DFT results

Formula & Space group & Theory & Result \\
\hline
L10 PtZn & - & r2SCAN+rVV10 & crystal density 15.47 g/cm3; energy relative to competing phases -88 meV per atom; crystal binding energy relative to isolated atoms 4.53 eV atom⁻¹; total DOS at the Fermi energy 0.21 per eV per atom \\
NiPdInSb & P3m1 & DFT-r2SCAN & crystal density 8.96 g/cm3; crystal binding energy relative to isolated atoms 3.77 eV atom⁻¹; total DOS at the Fermi energy 0.485 per eV per atom \\
Cs$_2$Nb$_3$TcO$_{12}$ & P2$_1$3 & DFT-r2SCAN & crystal density 4.83 g/cm3; energy relative to competing phases 39 meV per atom; crystal binding energy relative to isolated atoms 5.88 eV atom⁻¹ \\
TiSnO$_4$ & I$\bar{4}$m2 & DFT-r2SCAN & crystal density 5.06 g/cm3; crystal binding energy relative to isolated atoms 5.73 eV atom⁻¹ \\